Simulation summary

sinoite (disilicon dinitride oxide), vacancy on the N sublattice, charge 0, spin 1/2, about C1 symmetry, nucleus: O with 2 Si at 1.62 to 1.63 Å, 1.62 Å from the atom with the most spin
functional: PBEsol on HSE06 geometries
remark: a lower, rearranged state exists; the state is in doubt
¹⁷O A_iso: -41.3 MHz
¹⁷O axial hyperfine parameter b with A∥ = a + 2b: -9.96 MHz
¹⁷O quadrupole coupling constant: -4.65 MHz
spin-up minus spin-down electron count in the atom's Voronoi cell: 0.065 electrons

amorphous oxide of Ga and Zn in the atomic ratio 1:2, O atom (bonded to 1 Ga and 2 Zn; to 2 Ga and 2 Zn without the defect; 2.99 Å from the defect) at interstitial H (charge -1; as H on metal; nearest metals Zn at 1.6 Å, Zn at 1.6 Å, Zn at 2.6 Å, Zn at 2.8 Å and Zn at 3.5 Å)
functional: LAK on r2SCAN geometries
remark: such values missed their lab check; a learned potential made the glass; usually not the lowest form at this charge; includes a lasting rearrangement of the glass; the sign means little, as η is near 1
¹⁷O C_Q: 1.89 MHz

gas-phase dissociation RhCp(CO)(PH3) → Rh(CO)(PH3) + Cp
functional: ωB97M-V//ωB97X-D3(BJ)
remark: not checked against measurements
0 K bond dissociation energy: 3.41 eV

rhombohedral lithium niobate in R3c, interstitial Mg atom, chemical potentials referenced to the elemental phases
functional: rev-vdW-DF2 with HSE06 band edges
remark: a lower state may be missing; the guest may have taken a host atom's site; not checked against measurements
defect formation energy at mid-gap: -4.11 eV
favored charge state for the Fermi level at the gap center: 2 e